Calculated properties

Within MACE-MPA-0 (machine-learned potential), TaCoCu4 (F-43m, cubic) is found to have a Hill shear modulus of 79.45 GPa, a Young's modulus (Voigt–Reuss–Hill average) of 209.7 GPa, a C11 of 309.9 GPa, a C12 of 136.1 GPa, a C44 of 74.85 GPa and a ν_VRH of 0.320.

CsRbAgP (P21/m, monoclinic) was studied in MACE-MPA-0 (machine-learned potential), where its frequency of the lowest Γ-point optical mode (negative values denote imaginary frequencies) equals 42.34 cm-1.

Within MACE-MPA-0 (machine-learned potential), V4MnIr5 (P4/mmm) is found to have a volume per atom of 14 A^3/atom.

Within GGA-PBEsol, FeRh2Al3 (P4/mmm, tetragonal) is found to have a K0 of 207 GPa.